DFT results

Calculations on an extra oxygen atom in an interstitial position near the Al₂O₃/SiC(0001) boundary (4H polytype) (0.4 Å into the amorphous Al2O3 from interface 2, the C face, (000-1), of 4H-SiC against Al2O3, bonded to 3 Si at charge +2, bonded to 2 Al + 1 C at charge -2) with HSE06 hybrid DFT (remark: one site in one model; a metastable level; includes a wider rearrangement of the stack; the defect moves or rebonds away from this site; its depth differs with its charge; this method missed its lab check) yield an E_t − E_v (+2/+1), 4H-SiC of 2.03 eV, a +2/+1 transition level below the CBM of 4H-SiC of 1.11 eV, an E_t − E_v (+2/+1), a-Al₂O₃ of 4.44 eV, an E_CBM(a-Al₂O₃) − ε(+2/+1) of 0.99 eV, an E_t − E_v (+1/0), 4H-SiC of 1.37 eV and a +1/0 transition level below the CBM of 4H-SiC of 1.76 eV.
With r2SCAN meta-GGA, we obtain for an O atom (bonded to 1 In and 3 Zn; to 1 In and 2 Zn without the defect; 2.95 Å from the defect) at an O vacancy holding two H (charge 0; as two H on metals; the missing O was bonded to 4 Zn; nearest metals Zn at 1.9 Å, Zn at 1.9 Å, Zn at 2.3 Å, Zn at 2.4 Å and Zn at 3.1 Å) in amorphous In-Zn mixed oxide with a molar In-to-Zn ratio of 1:5 (remark: such values missed their lab check; a learned potential made the glass) a ¹⁷O quadrupolar coupling constant C_Q of 3.86 MHz and a quadrupole asymmetry parameter η of 0.53.
With r²SCAN+rVV10, we obtain for the (0001) surface of hexagonal La₂O₃, initially bare, after adsorbing 3.3 HCl per square nanometre (cell area 1.20 nm²) (remark: a rebuilt layer, which a real surface needn't reach) a mean net atomic charge (Bader) of added Cl with 3 La neighbours of -0.77 e and a r(Cl-La), average bond length for added Cl atoms bonded to 3 La of 3.004 angstrom.
Calculations on Cu substitution for Ta at the (112̄1) TB in WC-type TaN (solute swapped for a Ta atom 2.1 Å from the plane of the boundary, one per 0.66 nm² of boundary area) with r2SCAN meta-GGA (remark: not checked against measurements) yield a segregation energy relative to a substitutional site in bulk TaN (negative = favorable segregation) of -0.88 eV.
Calculations on the Liᵢ–In(Hf) pair in monoclinic hafnium dioxide (charge -1, spin 1/2, about C1 symmetry, nucleus: Hf with 7 O at 2.04 to 2.24 Å, 3.31 Å from the atom with the most spin) with HSE06 hybrid DFT (remark: this charge is never the stable one) yield a local spin population from Voronoi analysis of 0.032 electrons, a local s-channel spin population (PAW-sphere projection) of 0.001 electrons and a N_d↑ − N_d↓ in the atom's PAW sphere of 0.031 electrons.
Calculations on the reaction Ru(CH2CHCHCH2)(CO)3* → Ru(CO)3* + CH2CHCHCH2* on Ru(0001) with harmonic transition-state theory on rev-vdW-DF2 (remark: this method missed its lab check on barriers; a ligand is bound by another atom than usual) yield a log10 of the rate constant of the forward reaction in s⁻¹ at 200 °C of 9.9, a log10 of the rate constant of the forward reaction in s⁻¹ at 300 °C of 10.5, a log10 of the rate constant of the forward reaction in s⁻¹ at 400 °C of 10.9 and a log10 k_b (s⁻¹ per site, unit coverages) at 300 °C of 8.8.
Calculations on the aqueous cleavage of the Si-O bond of Si(C(CH3)3)(CH3)2-OSiH3 (a cluster model of a silylated oxide or low-k film) by OH⁻ (associative attack at 1 molar etchant, with 3 more water molecules included explicitly) with r²SCAN-D4/SMD//B3LYP-D4 (remark: this method missed its lab check) yield a ΔG(separated reactants → reactant complex) at 25 °C of 30.8 kJ/mol, a Gibbs energy of activation Δ‡G for TS1 measured from the isolated reactants (formation of the Si-O bond, 25 °C) of 85.8 kJ/mol, a free energy of the adduct intermediate relative to the isolated reactants at 25 °C of 80.4 kJ/mol, a Gibbs free energy change ΔG on going from the separated reactants to the second TS (Si–O scission) at 25 °C of 90.5 kJ/mol and a Gibbs energy ΔG of the post-reactive complex relative to the reactants at infinite separation (25 °C) of -0.8 kJ/mol.
Calculations on an O atom (bonded to 1 In and 2 Zn; 2.63 Å from the defect) at an O vacancy (charge +2; the missing O was bonded to 1 Ga and 3 Zn; nearest metals Zn at 2.1 Å, Zn at 2.3 Å, Ga at 2.9 Å, Zn at 2.9 Å and Zn at 3.4 Å) in amorphous InGaZnO_x (In/Ga/Zn molar ratio 1/1/2) with r2SCAN meta-GGA (remark: such values missed their lab check; a learned potential made the glass) yield a ¹⁷O quadrupolar coupling constant C_Q of 3.62 MHz and a quadrupole asymmetry parameter η of 0.32.
With detailed balance with unit sticking on optB88-vdW//rev-vdW-DF2, we obtain for Al(N(CH₃)₂)Br₂/Al-terminated D0₂₃-ZrAl₃(110) (remark: the same calculation in rev-vdW-DF2 missed its lab check on binding energies) a log10 of the desorption rate constant in s⁻¹ at 200 °C of -10.3, a log10 of the desorption rate constant in s⁻¹ at 300 °C of -5.3 and a log10 of the desorption rate constant in s⁻¹ at 400 °C of -1.9.
Calculations on the band of the Si-O stretch of OH bonded to Si (mixed with the bend of OH bonded to Si; motion of the slab's own bonds; 8 modes per cell) at the reacting site before the step O-H* + SiMe3Cl → O-SiMe2Cl* + CH4 on OH-terminated α-cristobalite SiO₂(101) with 4.9 single Si-OH groups per nm² (simulation cell of 1.6 nm²) with r²SCAN+rVV10 (remark: not checked against measurements) yield an IR intensity per cell from the dynamic dipole normal to the surface of 620 km/mol.
Calculations on a F(As) center in cubic boron monoarsenide (+1 charge state, spin 1/2, F relaxed off-center) with r²SCAN + T-matrix (remark: not checked against measurements; leaves out scattering by the defect's spin or reorientation) yield a lowest phonon scattering resonance frequency (sharp or broad) from phase-shift analysis of 3.6 THz.
Calculations on an O atom (bonded to 4 Zn; 3.13 Å from the defect) at an O vacancy (charge +2; the missing O was bonded to 1 Ga and 3 Zn; nearest metals Zn at 2.3 Å, Zn at 2.4 Å, Zn at 2.5 Å, Ga at 3.1 Å and Zn at 3.4 Å) in amorphous Ga-Zn mixed oxide with a molar Ga-to-Zn ratio of 1:5 with r2SCAN meta-GGA (remark: such values missed their lab check; a learned potential made the glass; includes a lasting rearrangement of the glass; the sign means little, as η is near 1) yield a ¹⁷O quadrupolar coupling constant C_Q of 1.43 MHz and a quadrupole asymmetry parameter η of 0.95.